monoclinic disodium carbonate, +1% uniaxial strain along [001]
functional: GGA-PBEsol
remark: doubtful
hole effective mass (harmonic mean over directions): 2.920 m0

monoclinic SnZnO₂ [Cm]
functional: LDA
remark: doubtful
hole effective mass (harmonic mean over directions): 1.698 m0

InAl5N6 [Cm], -1.5% uniaxial strain along [100], other dimensions held
functional: PBEsol+D3(BJ)
hole effective mass (harmonic mean over directions): 0.876 m0

m-hafnium(IV) oxide, +2.4% biaxial strain in the (001) plane
functional: r2SCAN+rVV10
remark: doubtful
hole effective mass (harmonic mean over directions): 2.437 m0

tetragonal CdHgBr₄ [P-4m2]
functional: r2SCAN+D3(BJ)
hole effective mass (harmonic mean over directions): 0.811 m0

PbSnS₂, 2D form
functional: GGA-PBE
hole effective mass (harmonic mean over directions): 0.374 m0

monoclinic Mo₄SSe₇ [Pm]
functional: GFN1-xTB (tight binding)
remark: doubtful: it relaxed to a cell whose proportions differ from the given one's by over 8%
hole effective mass (harmonic mean over directions): 1.250 m0

orthorhombic Ti₂N₂O [Cmc2₁], -1% uniaxial strain along [100]
functional: GGA-PBEsol
remark: doubtful
hole effective mass (harmonic mean over directions): 1.803 m0

wurtzite boron monophosphide
functional: r²SCAN
hole effective mass (harmonic mean over directions): 0.340 m0
modulus of rigidity (Hill average): 173.9 GPa
polycrystalline Young's modulus (Hill): 389.2 GPa
elastic stiffness constant C11: 426.9 GPa
elastic stiffness constant C12: 57.80 GPa
measured: BP (F-43m): shear modulus 136 GPa, Young's modulus 324 GPa

monoclinic Y₃AlN₄ [Cm]
functional: GGA-PBEsol
hole effective mass (harmonic mean over directions): 0.600 m0

orthorhombic anhydrous cadmium sulfate [Cmcm], on the lattice of MgSO4
functional: GGA-PBEsol
hole effective mass (harmonic mean over directions): 1.264 m0

2H-WSSe, +2% biaxial strain in the (0001) plane
functional: LDA
hole effective mass (harmonic mean over directions): 0.641 m0

rock-salt LiCl [Fm-3m], +1.5% biaxial strain in the (110) plane
functional: GGA-PBE
remark: doubtful
hole effective mass (harmonic mean over directions): 1.163 m0

tetragonal Ga₄Al₂P₃Sb₃ [P-4m2], +2.4% uniaxial strain along [110], other dimensions held
functional: GLLB-SC
hole effective mass (harmonic mean over directions): 0.127 m0

monoclinic Si₅GeN₈ [Pm], +3% biaxial strain in the (001) plane
functional: LDA
hole effective mass (harmonic mean over directions): 1.003 m0

beta-Y2Si2O7 [C2/m]
functional: GGA-PBEsol
remark: doubtful
hole effective mass (harmonic mean over directions): 2.613 m0